{"formula": "amorphous In-Zn-O with In:Zn = 5:1", "case": "In atom (bonded to 5 O; 3.35 Å from the defect) at interstitial H (charge -1; as H on metal; nearest metals In at 1.8 Å, In at 2.1 Å, In at 2.8 Å, In at 3.1 Å and In at 3.2 Å)", "xc": "r2SCAN", "remark": "such values missed their lab check, which had only other elements; a learned potential made the glass; usually not the lowest form at this charge", "nuclear quadrupole interaction constant C_Q(¹¹⁵In) [MHz]": -118, "EFG asymmetry parameter η": 0.35}
{"formula": "amorphous In-Zn oxide (In:Zn = 1:2)", "case": "In atom (bonded to 5 O and 1 H; to 6 O without the defect; 2.28 Å from the defect) at interstitial H (charge -1; as H on metal; nearest metals Zn at 1.8 Å, In at 1.9 Å, In at 2.3 Å, Zn at 2.8 Å and Zn at 3.2 Å)", "xc": "r2SCAN", "remark": "such values missed their lab check, which had only other elements; a learned potential made the glass; usually not the lowest form at this charge; includes a lasting rearrangement of the glass", "nuclear quadrupole interaction constant C_Q(¹¹⁵In) [MHz]": 311, "EFG asymmetry parameter η": 0.81}
{"formula": "amorphous In-Ga-Zn oxide (In:Ga:Zn = 3:2:1)", "case": "In atom (bonded to 6 O; 2.92 Å from the defect) at an O vacancy (charge +2; the missing O was bonded to 4 In; nearest metals In at 2.3 Å, In at 2.5 Å, In at 2.6 Å, In at 2.9 Å and In at 3.2 Å)", "xc": "r2SCAN", "remark": "such values missed their lab check, which had only other elements; a learned potential made the glass", "nuclear quadrupole interaction constant C_Q(¹¹⁵In) [MHz]": 199, "EFG asymmetry parameter η": 0.33}
{"formula": "amorphous In-Ga-O with In:Ga = 3:1", "case": "In atom (bonded to 6 O; 3.58 Å from the defect) at an O vacancy holding one H (charge -1; as H on metal; the missing O was bonded to 3 In and 1 Ga; nearest metals Ga at 1.7 Å, In at 1.9 Å, In at 2.4 Å, In at 2.5 Å and In at 3.6 Å)", "xc": "LAK on r2SCAN geometries", "remark": "such values missed their lab check, which had only other elements; a learned potential made the glass; it may ionize in a larger cell; metals trap two of the electrons, and in HSE06 such forms are almost never as stable as charge +1", "nuclear quadrupole interaction constant C_Q(¹¹⁵In) [MHz]": -144}
{"formula": "amorphous InGaZnO_x (In/Ga/Zn molar ratio 5/1/6)", "case": "In atom (neighbours O at 2.04, 2.09, 2.14, 2.16 and 2.29 Å; nearest metal In at 3.07 Å; 2.15 Å from the defect) at an O vacancy (charge +2; the missing O was bonded to 3 In; nearest metals In at 2.1 Å, In at 2.3 Å, In at 2.4 Å, In at 3.0 Å and In at 3.2 Å)", "xc": "HSE06 on r2SCAN geometries", "remark": "such values missed their lab check, which had only other elements; a learned potential made the glass", "nuclear quadrupole interaction constant C_Q(¹¹⁵In) [MHz]": -249, "EFG asymmetry parameter η": 0.69}
{"formula": "amorphous InGaZnO_x (In/Ga/Zn molar ratio 1/4/1)", "case": "In atom (bonded to 5 O; to 6 O without the defect; 3.43 Å from the defect) at interstitial H (charge -1; as H on metal; nearest metals Zn at 1.7 Å, In at 1.8 Å, Ga at 2.8 Å, Ga at 2.9 Å and Ga at 3.4 Å)", "xc": "LAK on r2SCAN geometries", "remark": "such values missed their lab check, which had only other elements; a learned potential made the glass; usually not the lowest form at this charge", "nuclear quadrupole interaction constant C_Q(¹¹⁵In) [MHz]": -344}
{"formula": "amorphous InGaZnO_x (In/Ga/Zn molar ratio 2/1/3)", "case": "In atom (bonded to 6 O at 2.09 to 2.36 Å), defect-free, quenched sample 5", "xc": "r2SCAN with semicore states", "remark": "such values missed their lab check, which had only other elements; a learned potential made the glass", "nuclear quadrupole interaction constant C_Q(¹¹⁵In) [MHz]": -223}
{"formula": "amorphous In-Zn-O with In:Zn = 1:1", "case": "In atom (bonded to 4 O at 2.06 to 2.09 Å), defect-free, quenched sample 5", "xc": "LAK on r2SCAN geometries", "remark": "such values missed their lab check, which had only other elements; a learned potential made the glass", "nuclear quadrupole interaction constant C_Q(¹¹⁵In) [MHz]": -204}
{"formula": "amorphous InGaZnO_x (In/Ga/Zn molar ratio 2/3/1)", "case": "In atom (bonded to 5 O; 3.42 Å from the defect) at an O vacancy holding two H (charge +2; as one H on metal and a hydroxyl; the missing O was bonded to 1 In and 2 Ga; nearest metals Ga at 1.9 Å, In at 2.1 Å, Ga at 2.5 Å, In at 3.1 Å and Ga at 3.5 Å)", "xc": "HSE06 on r2SCAN geometries", "remark": "such values missed their lab check, which had only other elements; a learned potential made the glass", "nuclear quadrupole interaction constant C_Q(¹¹⁵In) [MHz]": 183}
{"formula": "amorphous InGaZnO_x (In/Ga/Zn molar ratio 4/1/1)", "case": "In atom (bonded to 5 O; 3.99 Å from the defect) at two interstitial H from a split H2 (charge 0; as one H on metal and a hydroxyl; the metals nearest to either H are In at 1.8 Å, In at 2.6 Å, In at 2.6 Å, In at 2.6 Å and In at 2.7 Å)", "xc": "LAK on r2SCAN geometries", "remark": "such values missed their lab check, which had only other elements; a learned potential made the glass; the sign means little, as η is near 1", "nuclear quadrupole interaction constant C_Q(¹¹⁵In) [MHz]": -194}
{"formula": "amorphous In-Zn-O with In:Zn = 1:3", "case": "In atom (bonded to 6 O; to 5 O without the defect; 3.62 Å from the defect) at an O vacancy holding two H (charge +2; as one H on metal and a hydroxyl; the missing O was bonded to 3 In and 1 Zn; nearest metals Zn at 1.7 Å, In at 2.0 Å, In at 2.6 Å, In at 3.0 Å and In at 3.6 Å)", "xc": "r2SCAN", "remark": "such values missed their lab check, which had only other elements; a learned potential made the glass", "nuclear quadrupole interaction constant C_Q(¹¹⁵In) [MHz]": -209, "EFG asymmetry parameter η": 0.89}
{"formula": "amorphous InGaZnO_x (In/Ga/Zn molar ratio 10/1/1)", "case": "In atom (bonded to 5 O; 3.66 Å from the defect) at an O vacancy (charge +2; the missing O was bonded to 2 In and 1 Zn; nearest metals In at 2.4 Å, Zn at 2.5 Å, In at 2.6 Å, In at 3.3 Å and In at 3.6 Å)", "xc": "LAK on r2SCAN geometries", "remark": "such values missed their lab check, which had only other elements; a learned potential made the glass; the structure isn't a minimum in HSE06; includes a lasting rearrangement of the glass", "nuclear quadrupole interaction constant C_Q(¹¹⁵In) [MHz]": 98}